Computed values

the reaction RhF₆* → RhF₅* + F* on Si-terminated MnP-type RhSi(011) (axes b < a < c) precovered with 12.6 Si per nm² (simulation cell of 1.58 nm² in the surface plane) was studied in harmonic transition-state theory on RPBE//rev-vdW-DF2 (remark: the surface itself rearranges; the layer rearranges into a higher form than its reference, and a lower one may exist; an adsorbed state may be short-lived; it may split as it lands; the search may have missed a lower arrangement of the layer; no saddle was found on the path; may be too fast, as any rise to the separated fragments isn't counted; further bonds break past the saddle), where its 200 °C forward rate constant, log10(k/s⁻¹) equals 12.9, its 300 °C forward rate constant, log10(k/s⁻¹) equals 13.0 and its 400 °C forward rate constant, log10(k/s⁻¹) equals 13.1.
the conversion of adsorbed NH₃ to adsorbed NH₂ plus adsorbed hydrogen on Rh(211) covered beforehand by 1.7 hfac per nm² (1.78 nm² cell, hfac: hexafluoroacetylacetonate) was studied in harmonic transition-state theory on optB88-vdW//rev-vdW-DF2 (remark: the same calculation in rev-vdW-DF2 missed its lab check on clean surfaces' barriers; the layer has a lower arrangement that the search missed; the search may have missed a lower arrangement of the layer), where its 200 °C forward rate constant, log10(k/s⁻¹) equals 1.1, its 300 °C forward rate constant, log10(k/s⁻¹) equals 3.2, its 400 °C forward rate constant, log10(k/s⁻¹) equals 4.6 and its common logarithm of the rate constant of the back reaction in s⁻¹ per site, at 300 °C and unit coverages equals 3.0.